Computed values

With RPBE, we obtain for Si on Ti's site in Al3Ti [I4/mmm] (D022 structure) (remark: not checked against measurements) a formation energy relative to that of Si's most stable site (extreme Al-rich limit, where a native defect costs no energy) of 0.78 eV, a formation energy relative to that of Si's most stable site (extreme Ti-rich limit, where a native defect costs no energy) of 3.17 eV and a formation energy relative to that of Si's most stable site (chemical potentials midway between their two extremes) of 1.97 eV.